Q: What does PBEsol-1/2 give for Zn2AsN3 in Cmc21?
A: The difference between the minimum direct gap and the fundamental gap in PBEsol-1/2 is 0.22 eV.